First-principles data

- diamond-cubic germanium, silicon–nitrogen complex (Si$_\text{Ge}$–N$_\text{Ge}$), C3v-symmetric defect of charge +1, computed at the measured unit-cell dimensions: PBEsol d(N–Si) at the defect (64-atom host supercell, 1 k-point) 1.915 Å
- NH$_{2}$- and NH-covered beta-phase Si$_{3}$N$_{4}$(0001) (6.0 and 6.0 per nm², respectively), surface N atom (bonded to 2 Si, and to Hf of the adsorbate; 1.5 Å below the adsorbate-free surface's top heavy atom) beside the adsorbed product of the step N-H* + HfBr4 → N-HfBr3* + HBr, θ = 0.67 nm⁻²: r²SCAN+rVV10 (remark: the product may have lower forms) bond distance R(N–Si) 1.70 Å, surface–adsorbate N–Hf bond length 2.09 Å
- quartz (silicon(IV) oxide) (space group P3$_{2}$21), nitrogen–arsenic complex (N$_\text{O}$–As$_\text{Si}$), charge state +1, C1 symmetry: PBEsol at r²SCAN's lattice length of the defect's N-Si bond 1.758 Å
- bare C54-phase TiSi$_{2}$(001), N atom (bonded to 2 Si and 3 Ti of the surface) of reacted NF3 (split into N (on Si and Ti), F (on Si) and 2 × F (on Ti)), θ = 0.64 nm⁻²: r²SCAN+rVV10 (remark: the thin slab distorts; the surface is metastable, as it has a lower form; other products may be lower) interatomic distance of the N-Si bond (adsorbate to substrate) 1.74 Å, shortest adsorbate–surface N–Ti distance 2.26 Å, longest N–Ti bond length to the surface 2.42 Å, vertical distance above the highest heavy atom of the adsorbate-free surface 0.1 Å
- HfSiO4 (space group I41/amd), N on O's site, charge 0, Cs symmetry: HSE06 at r²SCAN's lattice length of the defect's N-Si bond 1.710 Å
- diamond cubic elemental silicon, nitrogen–germanium complex (N$_\text{i}$–Ge$_\text{Si}$), Cs-symmetric defect, net charge +1: HSE06 at r²SCAN's lattice d$_{min}$(N–Si) at the defect (64-atom host supercell, 1 k-point) 1.692 Å